Simulation summary

With PET-MAD-S 1.6 (machine-learned potential), we obtain for Sc3AsSe2(010) surface (C2/m) (film 17.2 angstroms in thickness) a γ_surf of 1.3 J/m².
Calculations on Zr2TeSe (Pmc2_1) with SevenNet-0 (machine-learned potential) yield an incompressibility of 90 GPa.
Calculations on Sn3Si2 (Imm2) with r2SCAN meta-GGA yield a density of states within about 0.4 eV of the Fermi energy of 0.069 states/eV per atom.
With HSE06 hybrid DFT, we obtain for a thin film exposing the (001) face of Ba4InO (thickness: approx. 9 Å, indexing: ordered cell) a calculated band gap of 0.0 eV.